Computed values

| compound | symmetry | case | theory | remark | surface formation energy [J m⁻²] |
|---|---|---|---|---|---|
| Au2GeSb(11-20) surface | R-3m | 4.0 Å film | DFT-LDA | doubtful: it includes the strain energy of another functional's geometry | 0.8 |
| ZrPt5Zn4(110) surface | P4/mmm | 8.2 Å film | DFT-LDA | doubtful: it includes the strain energy of another functional's geometry | 2.3 |
| BaSnNb2O8(100) surface | C2/m | 9.0 Å film | vdW-DF3-opt2 | doubtful: it includes the strain energy of another functional's geometry | 1.6 |
| InSnBi | F-43m | (110) surface, 12.9 Å film | DFT-LDA | doubtful: it includes the strain energy of another functional's geometry | 0.4 |
| Ra2SrPo3(10-10) surface | P-3m1 | 13.1 Å film | TM | doubtful: it includes the strain energy of another functional's geometry | 0.7 |
| AgGaO2(010) surface | Pna21 | 7.1 Å film | r2SCAN meta-GGA | - | 1.2 |
| CdSnAsSb | R3m | (11-20) surface, 8.9 Å film | DFT (PBEsol) | - | 0.5 |
| IrSbTe(001) surface | P213 | 9.6 Å film | N12-SX | doubtful: it includes the strain energy of another functional's geometry | 1.2 |